Calculated properties

Within DFT-PBE, CuCd2GaS4 [I-42m, #121] is found to have an elastic Debye temperature of 272.2 K.
As measured, Fe (Im-3m) at ambient pressure has a Debye temperature of 453 K (calorimetric, fit to whole heat capacity curve). Within DFT (r2SCAN), bcc Fe [Im-3m, #229] (pressure: 2 GPa) is found to have an elastic Debye temperature of 423.5 K.
Be2Zn2S3Se [P3m1, #156] was studied in DFT-PBEsol, where its elastic Debye temperature equals 426.9 K.
Ga2PAs [Pmn21, #31] was studied in GFN1-xTB (tight binding), where its elastic Debye temperature equals 316.2 K.
Within PET-MAD-S 1.6 (machine-learned potential), Al3B5As8 [Cm, #8] is found to have an elastic Debye temperature of 461.4 K.
In3P2As [Imm2, #44] was studied in PET-OMAD-S+D3(BJ) (machine-learned potential), where its elastic Debye temperature equals 266.7 K.
GaAl2P3 [I-4m2] (on the lattice of GaAl2As3) was studied in DFT-PBEsol, where its elastic Debye temperature equals 473.4 K.
Be2Pd3 [Fmmm] was studied in PET-OMAD-S (machine-learned potential), where its elastic Debye temperature equals 416.7 K.
Within DFT (r2SCAN), AgCd [P-6m2, #187] is found to have an elastic Debye temperature of 196.0 K.
Experimentally, SnO2 (P42/mnm) has a Debye temperature of 570 K. Within optB88-vdW, columbite-type SnO2 is found to have an elastic Debye temperature of 455.7 K.
Experiment gives PbS (Fm-3m) a Debye temperature of 229 K (from elastic constants). Within DFT-PBE, galena (PbS) (input structure: Pmmn, No. 59) is found to have an elastic Debye temperature of 220.5 K.
Measurements on Co (Fm-3m) find a Debye temperature of 410 K (cubic). Within DFT (LDA), Co [Fm-3m] is found to have an elastic Debye temperature of 557.9 K.